Simulation summary

## Sb₂AsSe₂ (C2/m)
r2SCAN+rVV10 results
total magnetic moment per atom: 0.0 Bohr magnetons per atom

## Zn₂GeS₄ (I4̄)
r2SCAN meta-GGA results
total magnetic moment per atom: 0.0 Bohr magnetons per atom

## Ca₂Cu₁₂Zn₅ (R3̄m)
r2SCAN meta-GGA results
total magnetic moment per atom: 0.0 Bohr magnetons per atom

## Ca2InTaO6 (P21/c)
HSE06 hybrid DFT results
total magnetic moment per atom: 0.0 Bohr magnetons per atom

## Ga9As8N (P1)
HSE06 hybrid DFT results
total magnetic moment per atom: 0.0 Bohr magnetons per atom

## skippenite (Bi₂TeSe₂)
rev-vdW-DF2 results
total magnetic moment per atom: 0.0 Bohr magnetons per atom

## Cr₃Pd₁₃ (Amm2)
r2SCAN meta-GGA results
total magnetic moment per atom: 0.0 Bohr magnetons per atom

## LaNi3Cu2 (P6/mmm)
r2SCAN meta-GGA results
total magnetic moment per atom: 0.0 Bohr magnetons per atom

## La7Cu16InO32 (C2)
HSE06 hybrid DFT results
total magnetic moment per atom: 0.0 Bohr magnetons per atom

## AgAsSe₂ (R3̄m)
r2SCANh results
total magnetic moment per atom: 0.0 Bohr magnetons per atom

## Ta₄BS₅ (C2/m)
r2SCAN+rVV10 results
total magnetic moment per atom: 0.0 Bohr magnetons per atom

## Ca₂Rh₁₂Sn₇ (P6̄)
r2SCAN meta-GGA results
total magnetic moment per atom: 0.0 Bohr magnetons per atom

## PdCu₇ (Cmmm)
r2SCAN meta-GGA results
total magnetic moment per atom: 0.0 Bohr magnetons per atom

## Ca₂NiO₃Cl (P4/nmm)
r2SCAN+U+rVV10 results
remark: the magnetic order is undecided
total magnetic moment per atom: 0.1 Bohr magnetons per atom

## La₂SnSb (Cmcm)
r2SCAN+rVV10 results
total magnetic moment per atom: 0.0 Bohr magnetons per atom

## ZnSnF₄ (P1̄)
r2SCAN+rVV10 results
total magnetic moment per atom: 0.0 Bohr magnetons per atom